First-principles data

Formula & Case & Functional & Remark & Result \\
\hline
amorphous InGaZnO4 (cooled at 270 K/ps) & nearest metal to an H on metal at an O vacancy holding one H (charge -1; with two electrons trapped on metals) & LAK on r2SCAN geometries & such values missed their lab check; a learned potential made the glass; most sites may ionize in a larger cell; most sites include a lasting rearrangement of the glass; most sites are probably less stable than at charge +1 & site-averaged magnitude of the ⁶⁷Zn NMR quadrupolar coupling C_Q (9 such Zn sites) 28.4 MHz; minimum magnitude of the ⁶⁷Zn quadrupolar coupling constant C_Q over 9 sites where that atom is Zn 16.8 MHz; maximum magnitude of the ⁶⁷Zn quadrupolar coupling constant C_Q over 9 sites where that atom is Zn 54.1 MHz; 1σ width of the distribution of zinc-67 quadrupolar coupling (C_Q) magnitudes over 9 Zn sites 13.2 MHz \\
amorphous indium gallium zinc oxide with an atomic ratio of In:Ga:Zn = 3:2:1 & nearest metal to an H on metal at interstitial H (charge -1) & HSE06 on r2SCAN geometries & such values missed their lab check; a learned potential made the glass; some sites include a lasting rearrangement of the glass; most sites probably have a lower form & site-averaged magnitude of the ⁶⁷Zn NMR quadrupolar coupling C_Q (7 such Zn sites) 15.8 MHz; minimum magnitude of the ⁶⁷Zn quadrupolar coupling constant C_Q over 7 sites where that atom is Zn 6.3 MHz; maximum magnitude of the ⁶⁷Zn quadrupolar coupling constant C_Q over 7 sites where that atom is Zn 26.3 MHz; 1σ width of the distribution of zinc-67 quadrupolar coupling (C_Q) magnitudes over 7 Zn sites 8.0 MHz; mean abs(C_Q) of ⁷¹Ga for 9 sites with Ga as that atom 21.7 MHz; minimum magnitude of C_Q(⁷¹Ga) over 9 such Ga sites 12.1 MHz \\